[rev-vdW-DF2] one Ta atom on suspended single-layer 1H-NbS2 with two vertically aligned S vacancies, one per face, adsorption site, 46-atom periodic sheet: work function (on the atom's side) = 5.79 eV
[rev-vdW-DF2] OH/NiSi(010) adlayer (Ni/Si-terminated substrate, axes b < a < c), supercell area of 1.16 nm² (remark: the surface itself rearranges): work function (8.7 per nm²) = 4.70 eV, mean Bader charge per adsorbate (8.7 per nm²) = -0.79 e, work function (10.4 per nm²) = 4.20 eV, mean Bader charge per adsorbate (10.4 per nm²) = -0.79 e, work function (12.1 per nm²) = 4.07 eV, mean Bader charge per adsorbate (12.1 per nm²) = -0.78 e